compound & symmetry & theory & formation energy per atom [eV per atom] \\
\hline
HfAg5Sn2 & Pmm2 & MACE-MPA-0 (machine-learned potential) & -0.03 \\